First-principles data

LaMg2GaO5 (space group Pmc21, No. 26) was studied in r²SCAN, where its calculated electronic band gap equals 2.7 eV.

millerite (NiS) (space group R3m) was studied in r²SCAN, where its maximum local magnetic moment equals 0.57 μ_B, its volume magnetization μ_0M equals 0.00 T, its magnitude of the spin polarisation P at the Fermi energy equals 0.00 % and its magnetic energy difference ΔE = E_other − E_FM (lowest-energy other order) equals -5 meV per magnetic atom. When NiS (phase not stated) is measured, the ordered moment is 1.7 μB (for Ni, antiferromagnetic phase, absolute moment).

CoInTeO5 (space group P21) was studied in r²SCAN+U+rVV10, where its ΔE_f equals -1.4 eV/atom.

Within r²SCAN+U, Y3MnO6 (space group P-1, No. 2) is found to have a cell volume per atom of 13 Å^3/atom.

The (001) facet of MgB2C4 (space group C2/c, No. 15) was studied in r²SCAN (remark: may be polar), where its surface energy γ equals 1.4 J/m2.

Mo3Bi (space group C2/m, No. 12) was studied in r²SCAN+rVV10, where its ΔE_f equals 0.0 eV/atom.

AgFeO(SeO3) (space group P21, No. 4) was studied in r²SCAN+U+rVV10, where its magnetization M equals 0.0 Bohr magnetons per atom.

TiSnO4 (space group Cmmm) was studied in r²SCAN+rVV10, where its calculated lowest direct bandgap equals 2.23 eV.

Within r²SCAN, SrMg2O3 (space group Pmmn, No. 59) is found to have a ΔE_f of -2.9 eV/atom.

Within r²SCAN+U, Lu2Cu2O5 (space group Pna21, No. 33) is found to have a maximum altermagnetic spin splitting of 0.11 eV, a mean altermagnetic band splitting of 0.011 eV and an altermagnetic (AM) stabilisation energy ΔE = min(E_non-AM) − min(E_AM) of 0.3 meV per magnetic atom.

α-bismuth iron oxide was studied in HSE, where its magnetization M equals 0.0 Bohr magnetons per atom. As measured, BiFeO3 (perovskite) has a saturation moment per atom of 0.01 μB (in a saturating field, 5 K, weak ferromagnetism of canted antiferromagnet, epitaxial film, SQUID magnetometry).

Within r²SCAN+rVV10, HgBe3O4 (space group I-42m, No. 121) is found to have a calculated lowest direct bandgap of 2.29 eV.